First-principles data

r2SCAN meta-GGA run on GaP [F-43m], interstitial Ni at the Ga core of the 30° Shockley partial, Burgers vector 1/6⟨112⟩, line along ⟨110⟩, glide plane (111), core structure: glide set, with its core atoms paired along the line, one defect per 15.4 Å of line finished: nearest-neighbor distance of Ni at the dislocation core, charge state 0 = 2.23 Å, Löwdin charge on Ni at the dislocation core in charge state 0 = 0.53 e, distance r from the core center, most stable site, charge state 0 = 1.3 Å, ΔV/V (Voronoi) of its most favorable site in the clean core (q = 0) = 3.8 %